Simulation summary

1. Ti3Cu [Fm-3m]: MACE-MPA-0 (machine-learned potential) E_f 0.09 eV/atom
2. Pb2ZnO3 [Immm]: DFT-HSE06 E_f -0.87 eV/atom